| compound | space group | system | method | remark | substitution energy [eV] |
|---|---|---|---|---|---|
| Sn8Ge3Si5 | Pm | In substituting for Sn (site 7 of 8), 1 in 16 | hybrid DFT (HSE06) | doubtful: it includes the strain energy of another functional's geometry | 0.15 |
| Ca₃SiO | Imma | C_O defect, sublattice concentration 1/6 | hybrid DFT (HSE06) | doubtful: it includes the strain energy of another functional's geometry | 8.57 |